Simulation summary

PET-OMat-S (machine-learned potential) run on SnTa (space group P6/mmm, No. 191) finished: energy of formation = 0.04 eV/atom
SevenNet-0 (machine-learned potential) run on CuNiMo (space group P-6m2, No. 187) finished: energy of formation = 0.05 eV/atom
TM run on Ba2SrNa (space group Pmmm) finished: energy of formation = 0.05 eV/atom
PET-OMAD-S+D3(BJ) (machine-learned potential) run on Al2SeSCl2 (space group P-1, No. 2) (remark: doubtful: it relaxed to a cell whose proportions differ from the given one's by over 8%) finished: energy of formation = -1.23 eV/atom
DFT-LDA run on Ga4SiO8 (space group C2/m, No. 12) (remark: doubtful: it includes the strain energy of another functional's geometry) finished: energy of formation = -2.42 eV/atom
r2SCAN meta-GGA run on EuP2O4I (space group P4/mmm) finished: energy of formation = -1.42 eV/atom
RPA@r²SCAN run on CdCaF4 (space group I4_1/amd, No. 141) finished: energy of formation = -3.27 eV/atom
RPA@r²SCAN run on VScF6 (space group Fm-3m, No. 225) finished: energy of formation = -3.63 eV/atom
PET-OMAD-S (machine-learned potential) run on SnAl7Pt4 (space group P-43m, No. 215) finished: energy of formation = -0.81 eV/atom
SCAN+rVV10 run on TiMg2GeO6 (space group C2/m, No. 12) finished: energy of formation = -2.80 eV/atom
HSE06 hybrid DFT run on Al5CuY (space group P4/mmm, No. 123) finished: energy of formation = -0.31 eV/atom
DFT (PBEsol) run on TaLuS4 (space group P2/c, No. 13) finished: energy of formation = -1.35 eV/atom
r2SCAN meta-GGA run on Zr5NbN6 (space group P4/mmm, No. 123) finished: energy of formation = -1.81 eV/atom
r2SCAN meta-GGA run on Al4CuPdY2 (space group Amm2, No. 38) finished: energy of formation = -0.69 eV/atom
vdW-DF-C09 run on PtMnO4 (space group I4_1md, No. 109) (remark: not the ground state; doubtful: it includes the strain energy of another functional's geometry) finished: energy of formation = -1.37 eV/atom
DFT-LDA run on SrLi2Na2P2 (space group R-3m, No. 166) finished: energy of formation = -0.74 eV/atom
optB88-vdW run on ZrIn2N2 (space group R-3m, No. 166) finished: energy of formation = -0.76 eV/atom
MACE-MPA-0 (machine-learned potential) run on BiSb3Se4Te2 (space group Cm, No. 8) (remark: doubtful: it includes the strain energy of another functional's geometry) finished: energy of formation = -0.26 eV/atom
RPA@r²SCAN run on ordered SiTe0.5S1.5 (space group Cm, No. 8) finished: energy of formation = -0.64 eV/atom
r²SCAN+SOC run on AgCu3Au4Sc4 (space group I4mm, No. 107) finished: energy of formation = -0.61 eV/atom
BLYP run on IrPtGe4 (space group P4/mmm) (remark: doubtful: it includes the strain energy of another functional's geometry) finished: energy of formation = -0.15 eV/atom
r²SCAN-L run on VSiC2 (space group R3m, No. 160) (remark: doubtful: it includes the strain energy of another functional's geometry) finished: energy of formation = -0.01 eV/atom
rev-vdW-DF2 run on Tl2Mg6N (space group Fm-3m, No. 225) finished: energy of formation = -0.26 eV/atom
MACE-MPA-0 (machine-learned potential) run on FeMnNb (space group Imma, No. 74) finished: energy of formation = -0.17 eV/atom